Tl2SnI6 (Fm-3m) | DFT (PBEsol) | heat of formation: -0.61 eV per atom
silver cyanide (R3m), biaxially strained by +1% in the (11-20) plane | evGW0@r2SCAN | theoretical band gap: 6.23 eV